According to rev-vdW-DF2, the band of the antisymmetric W-O stretch of O bonded to Mo and two W (one mode per cell) at the reacting site before the step MoO2Cl* → MoO2* + Cl* (earlier: MoO2Cl2 dissociates at its bond to Cl) on bare W(110) surface (1.1 nm² cell) (remark: not checked against measurements; other bonds also changed, which the equation doesn't show) has an IR band intensity per simulation cell (electric field along the surface normal) of 0.9 km/mol.